Within TASK, InGa2P2Sb (space group Imm2) (-2.25% uniaxial strain along [010], other dimensions held) is found to have a calculated Eg^dir of 1.135 eV.